Computed values

Si-Si bond oxidation in an aqueous medium with HO<sub>2</sub>⁻ as the oxidant (silicon represented by a Si(SiH<sub>3</sub>)<sub>2</sub>(OH)-SiH<sub>3</sub> cluster), non-concerted oxidation, 1 mol dm⁻³ etchant, no further explicit water molecules | DLPNO-CCSD(T)/CBS//B3LYP-D4 plus ωB97M-V/SMD solvation (remark: this method missed its lab check; with so few waters the separated reactants lie too high, so the etchant seems too reactive) | ΔG<sub>RC</sub> relative to isolated reactants (T = 25 °C): -31.1 kJ/mol | Gibbs free energy of the first transition state (Si-O bond formation and H transfer) relative to the separated reactants at 25 °C: 11.9 kJ/mol | Gibbs free energy of the intermediate (adduct) relative to the separated reactants at 25 °C: -27.1 kJ/mol | Gibbs energy at 25 °C of the second activated complex (formation of Si–O, scission of Si–Si and O–O, transfer of hydrogen) taking the separated reactants as zero: -19.1 kJ/mol | ΔG of the product complex vs. separated reactants (25 °C): -557.6 kJ/mol
InP (F-43m) with O on 3.12% of the P sites (6.1×10²⁰ cm⁻³), periodic array of neutral dopants, at the undoped r2SCAN+rVV10 lattice | r2SCAN (remark: not checked against measurements) | mean linear strain ε<sub>lin</sub> if the fixed-cell constraint were released: -0.366 % | linear lattice strain per unit dopant concentration: -5.98 Å^3 | calculated bandgap shift caused solely by the dopants' lattice strain: 0.064 eV
F on O's site in amorphous In-Ga-Zn oxide (In:Ga:Zn = 10:1:1), at an O site originally bonded to Zn at 2.03 Å, In at 2.13 Å, In at 2.16 Å, In at 2.37 Å | r2SCAN (remark: a learned potential made the glass; not checked against measurements; one site in one model; in a larger cell the conduction band may take its electrons) | (+/−) charge transition level below the CBM: -0.83 eV
reaction MoH(Cp)* → MoH* + (Cp)* on Si-terminated tetragonal MoSi2(112) | RPBE//rev-vdW-DF2 (remark: this method puts whole depositions too far uphill; the surface itself rearranges) | energy change of the surface reaction, each species adsorbed on its own: 1.56 eV
H<sub>3</sub>O⁺-assisted cleavage of the Si–N bond of SiF<sub>3</sub>-N(SiH<sub>3</sub>)<sub>2</sub> (a Si3N4 model cluster) by HF in water, 3 extra explicit H2O, [preassociated etchant] = 1 M, associative mechanism | DLPNO-CCSD(T)/CBS//B3LYP-D4 plus ωB97M-V/SMD solvation (remark: this method missed its lab check; the change with temperature is unreliable; ωB97M-V's Si-N barriers are far below those from measured etch rates) | log₁₀(k<sub>TST</sub>/s⁻¹) per bond (80 °C, [preassociated etchant] = 1 M): 3.3
reaction of CuI with Si<sub>2</sub>H<sub>6</sub> to form Cu(SiH<sub>3</sub>) and SiH<sub>3</sub>I in the gas phase | r²SCAN-D4//ωB97X-D3(BJ) (remark: not checked against measurements) | enthalpy of reaction at 298 K: 17.1 kJ/mol
Ru(0001), with a quarter layer of O in hcp hollows (2×2), reaction Hf(NMe2)4 → C8H23HfN4* + H* (by C-H scission, on the surface's metal atoms; Hf(NMe2)4 = tetrakis(dimethylamido)hafnium), 1.01 nm² cell | r²SCAN+rVV10 (remark: this method missed its lab check on barriers; crowded by its periodic images) | E<sub>a</sub> from the adsorbed state: 0.69 eV | transition-state energy referenced to the reactants at infinite separation: -2.54 eV
alpha-quartz SiO2 (P3221), interstitial Mg, in the growth that favours it most, with chemical potentials relative to the elements of -1.75 eV for Mg | r²SCAN with HSE06 band edges (remark: a lower state may be missing; not checked against measurements) | formation energy in the +1 charge state with the Fermi level at the valence band maximum: -0.60 eV | formation energy in the 0 charge state with the Fermi level at the valence band maximum: 4.56 eV
silicon (100)-(2×1) surface with one NH<sub>2</sub> group and one hydrogen atom per dimer and the groups lined up on one side of the row, band of the Si-H stretch of SiH bonded to three Si (3 modes per cell) at the reacting site before the step N-H* + HfCl4 → N-HfCl3* + HCl, cell covering 1.2 square nanometres | PBEsol | average interatomic distance in the bonds that stretch: 1.512 Å
sublimation Al2(C6H12NO)2(Me)4(s) → Al2(C6H12NO)2(Me)4(g) (C6H12NO has SMILES CC([O-])=NC(C)(C)C), molecular crystal, space group C2 | r²SCAN-D4//rev-vdW-DF2 (remark: the same calculation in rev-vdW-DF2 missed its lab check on differences between like compounds) | sublimation energy excluding zero-point and thermal contributions: 122.4 kJ/mol | enthalpy of sublimation at 298 K: 116.7 kJ/mol | ΔE<sub>disp</sub> (D4 part of the static sublimation energy): 78.1 kJ/mol
gas-phase electron-impact dissociative ionization e + HfF<sub>2</sub>(NH<sub>3</sub>) → HfF(NH<sub>3</sub>)⁺ + F + 2e | ωB97M-V//ωB97X-D3(BJ) (remark: not checked against measurements; the spin-orbit correction may lower a closed shell slightly too much; spin-contaminated) | reaction threshold energy from thermochemistry at 0 K: 12.58 eV
aqueous cleavage of the Zn-O bond of Zn(OH)(H2O)2-OIn(OH)2(H2O) (a cluster model of an oxide of In, Ga, Zn or Sn, such as IGZO or ITO) by HF with H3O⁺, 3 more waters included explicitly, 1 mol dm⁻³ etchant with its components already associated, metal first takes up the new ligand | LC-ωPBE-D3(BJ)/SMD//B3LYP-D4 (remark: this method missed its lab check; includes the metal's uptake of water; the metal may hold too few waters; forms with a further bridge, which can be much lower, were left out) | ΔG<sub>RC</sub> relative to isolated reactants (T = 25 °C): -83.8 kJ/mol | first transition-state free energy referenced to the reactants at infinite separation (zinc–fluorine bond formation, 25 °C): -66.2 kJ/mol | ΔG of the intermediate vs. separated reactants (bond intact, new ligand other than H2O on the metal, 25 °C): -95.7 kJ/mol | Gibbs free energy of TS2 (Zn–O bond cleavage) relative to the separated reactants at 25 °C: -52.4 kJ/mol | ΔG of the product complex vs. separated reactants (25 °C): -72.1 kJ/mol
c-Ge (Fd-3m) at a substitutional B doping level of 8.1×10²⁰ cm⁻³ (atomic fraction 1.85%), periodic dopants in charge state q = 0, undoped lattice parameters from r2SCAN, w/o SOC, CB edge taken as E<sub>c</sub>(L) | TASK on r²SCAN geometries (remark: not checked against measurements) | hole Fermi energy E<sub>v</sub> − E<sub>F</sub> of the undoped host at equal hole density in the rigid-band approximation: 0.401 eV | rigid-band density of states at the Fermi level of the undoped host at the same hole concentration: 3.4e+21 per eV per cm³
gas-phase dissociation Si(NMe2)(OMe)2⁻ → Si(NMe2)(OMe) + OCH3⁻ | ωB97M-V//ωB97X-D3(BJ) (remark: not checked against measurements) | ΔE of dissociation at 0 K: 2.49 eV
Al,V co-doped antipolar orthorhombic Pbca ZrO<sub>2</sub> with 9.38% Al and 9.38% V on the cation sites, σ = 0, single SQS configuration, Zr<sub>26</sub>Al<sub>3</sub>V<sub>3</sub>O<sub>64</sub> | r²SCAN+rVV10 | effective coordination number of aluminum: 4.9 | average bond length l<sub>av</sub> of Al: 1.905 Å | effective coordination number of zirconium: 6.7 | average bond length l<sub>av</sub> of Zr: 2.139 Å | effective coordination number of vanadium: 4.2 | average bond length l<sub>av</sub> of V: 1.807 Å
KTaO<sub>3</sub> (perovskite), (001) film at +1% biaxial strain, space group Amm2 | r²SCAN+rVV10 (remark: not checked against measurements) | mean distance between potassium and its coordinating neighbours: 2.829 Å | smallest nearest-neighbor distance around K: 2.791 Å | K effective coordination number: 12.0 | greatest distance of any K atom from its ideal site: 0.05 Å | mean distance between tantalum and its coordinating neighbours: 1.995 Å | smallest nearest-neighbor distance around Ta: 1.952 Å
chromium grain-boundary diffusion along the CSL Σ5 (310)[001] symmetric tilt boundary in face-centred cubic gold | RPBE (remark: the same calculation in r2SCAN missed its lab check) | migration barrier of the Cr_Au–V_Au complex in the [1-30] direction: 0.58 eV
amorphous multicomponent oxide with In, Ga and Zn cations in a mole ratio of 2:1:1, In atom (bonded to 5 O and 1 H; to 5 O without the defect; 2.08 Å from the defect) at interstitial H (charge -1; as H on metal; nearest metals Ga at 1.8 Å, In at 2.1 Å, Zn at 2.6 Å, Zn at 2.7 Å and In at 3.0 Å) | r2SCAN (remark: such values missed their lab check, which had only other elements; a learned potential made the glass; usually not the lowest form at this charge) | nuclear quadrupole interaction constant C_Q(¹¹⁵In): -173 MHz | electric field gradient asymmetry parameter: 0.56
wurtzite BeO (P63mc), vacancy on O's site, charge +2, no free-carrier scattering, 1e20 defects/cm³ | PBEsol (partly with r²SCAN force constants) + T-matrix and Boltzmann transport (remark: the same calculation in r2SCAN missed its lab check on dopants that give free carriers; the defect's scattering is probably a little low; a lower structure may have been missed; this charge state may not be the stable one) | lattice thermal conductivity perpendicular to the c axis at 300 K: 164 W m-1 K-1 | c-axis lattice thermal conductivity κ<sub>L</sub> at 300 K: 171 W m-1 K-1
the gas-phase reaction TaCl2(NMe2)3 → TaCl2(NMe2)2 + NMe2 | a collision-limit estimate on ωB97M-V//PBE0-D3(BJ) (remark: not checked against measurements) | log10 of an upper bound on the high-pressure rate constant in s⁻¹ at 200 °C: -10.9 | log10 of an upper bound on the high-pressure rate constant in s⁻¹ at 300 °C: -5.6 | log10 of an upper bound on the high-pressure rate constant in s⁻¹ at 400 °C: -1.9
gas-phase dissociative ionization e⁻ + Mo(NtBu)(NH2)2 → Mo(NtBu)(NH2)⁺ + NH2 + 2 e⁻ | ωB97M-V//ωB97X-D3(BJ) (remark: not checked against measurements; a ground state's spin is unsure) | reaction threshold energy from thermochemistry at 0 K: 10.08 eV
vitreous Zr<sub>2</sub>Al<sub>2</sub>O<sub>7</sub>, reaction Zr-O + HF → Zr-F + H-O of one molecule with one Zr-O bond, one Zr–O bond (2.03 Å, chosen for a low saddle-point energy), Zr under attack 7-fold coordinated by O, leaving O shared by 1 Al and 2 Zr at 104° and 129° to the bond | r²SCAN+rVV10 (remark: a learned potential made the glass; other bonds change too; the molecule falls apart with no barrier; the attacked bond doesn't fully break) | zero-point vibrational energy correction to the reaction energy (isolated molecule and bare glass as reactants): 0.11 eV
elementary step CHCCHO* + O* → CHCCO* + OH* on Cu(111) | rev-vdW-DF2 (remark: this method missed its lab check) | transition-state energy relative to the separately adsorbed reactants: 1.02 eV
the third intermediate in the aqueous cleavage of the Hf-O bond of Hf(OH)3-OHf(OH)3 (a cluster model of HfO2) by two HF, 3 further explicit waters, etchant at 1 mol/L, its parts already together, a path on which the metal first binds the new group; at this point: with the bond whole and a new group other than water on the metal | ωB97M-V/SMD//B3LYP-D4 | Wiberg bond order between the central Hf and the leaving O: 0.20 | net atomic charge of the hafnium centre from intrinsic atomic orbitals: 1.80 e | IAO charge on the leaving O: -0.68 e
Si2N2O (Cmc21), N on O's site next to a vacancy of O, charge +1 | r2SCAN | average Bader charge of 2 N atoms 3.7 Å from the defect center: -2.31 e | Bader charge of one O atom 3.7 Å from the defect center: -1.64 e | average Bader charge of 2 N atoms 3.8 Å from the defect center: -2.28 e
CCHCHCHCCHCHC* → CHCHCHC* + CCHCHC* on Rh(111) precovered with 4.0 N atoms/nm², 1.01 nm² of surface per periodic cell | harmonic transition-state theory on RPBE//rev-vdW-DF2 (remark: the layer rearranges into a higher form than its reference, and a lower one may exist) | log10 k<sub>fwd</sub> (s⁻¹) at 200 °C: -0.1 | log10 k<sub>fwd</sub> (s⁻¹) at 300 °C: 2.3 | log10 k<sub>fwd</sub> (s⁻¹) at 400 °C: 4.0 | log10 of the reverse reaction rate per site in s⁻¹ at unit coverages and 300 °C: 3.4
wurtzite AlN with Mg on 33.3% of the cation sites and V on 16.7% of the cation sites, stress-free, one quasi-random Al24Mg16V8N48 cell | r2SCAN (remark: the same calculation in HSE06 missed its lab check) | calculated bandgap energy (counting any defect levels): 0.67 eV
CuAl<sub>2</sub> (copper dialuminide) (#140), I<sub>i</sub> defect, another low-energy configuration, substitutional I on the Al sublattice with the ejected Al left off-lattice, I with 4 Cu and 12 Al neighbors and 0.18 Å from the closest Al site of the perfect crystal | r²SCAN+rVV10 on rescaled r²SCAN geometries (remark: not checked against measurements; the small cell strains the interstitial, raising its energy) | relative energy (above r2SCAN's most stable site, which has I next to 8 Al and 4 Cu, host Al displaced off the lattice sites; without zero-point energy): 0.02 eV
β-Si3N4(0001) with 6.0 NH2 and 6.0 NH per nm², reaction N-SiH3* + NH3 → N-SiH2(NH2)* + H2 (co-reactant's ligand exchange; following N-H* + SiH3(NiPr2) → N-SiH3* + HNiPr2; the grafted Si is bonded to one NH of the surface), 1.50 nm² cell | transition-state theory on HSE06-D3(BJ)//r²SCAN+rVV10 (remark: r2SCAN+rVV10 missed its lab check on barriers) | log rate (base 10, s⁻¹ per free site) with the gas at 1 Torr as the initial state, at 100 °C: -15.4 | log rate (base 10, s⁻¹ per free site) with the gas at 1 Torr as the initial state, at 200 °C: -12.0 | log rate (base 10, s⁻¹ per free site) with the gas at 1 Torr as the initial state, at 300 °C: -9.8 | log rate (base 10, s⁻¹ per free site) with the gas at 1 Torr as the initial state, at 400 °C: -8.3 | common logarithm of the rate constant in s⁻¹ for the adsorbed reactant to cross the barrier at 100 °C: -9.0 | common logarithm of the rate constant in s⁻¹ for the adsorbed reactant to cross the barrier at 200 °C: -5.1
Σ33 (441)[1-10] symmetric tilt grain boundary in bcc W | r2SCAN (remark: this method missed its lab check) | E<sub>GB</sub>: 2.606 J/m2 | excess volume per unit interface area: 0.29 Å
amorphous In-Ga-Zn oxide (In:Ga:Zn = 1:1:4), O atom (bonded to 1 In and 2 Zn; to 1 In and 3 Zn without the defect; 3.51 Å from the defect) at interstitial H (charge +1; as a hydroxyl; nearest metals Zn at 2.5 Å, In at 2.6 Å, Ga at 2.7 Å, In at 2.8 Å and Zn at 2.9 Å) | r2SCAN (remark: such values missed their lab check; a learned potential made the glass) | ¹⁷O quadrupolar coupling constant C_Q: 3.43 MHz | electric field gradient asymmetry parameter: 0.36
amorphous multicomponent oxide with In, Ga and Zn cations in a mole ratio of 1:3:2, Ga atom (neighbours O at 1.79, 1.80 and 1.89 Å; nearest metal Ga at 2.91 Å; 1.62 Å from the defect) at an O vacancy (charge +1; the missing O was bonded to 2 Ga and 1 Zn; nearest metals Ga at 1.6 Å, Ga at 1.9 Å, Zn at 2.1 Å, Zn at 3.8 Å and Ga at 3.8 Å) | r2SCAN (remark: not checked against measurements; a learned potential made the glass; this method's Ga and In couplings were 30 to 70% too small in two measured radicals; the isotropic part lacks core polarization; this form is never the stable one in HSE06) | isotropic hyperfine parameter for ⁶⁹Ga: 596 MHz | smallest-magnitude ⁶⁹Ga A-tensor principal value: 549 MHz | ⁶⁹Ga hyperfine tensor eigenvalue of second-largest magnitude: 554 MHz | largest-magnitude principal value of the ⁶⁹Ga hyperfine tensor: 683 MHz